Calculated properties

Calculations on monoclinic Al3InBP5 (Cm) with GFN1-xTB (tight binding) (remark: doubtful: the cell and its end members may not have kept one structure) yield an energy of mixing from In4BP5 and Al4BP5 in the Cm structure of -109.8 meV/atom.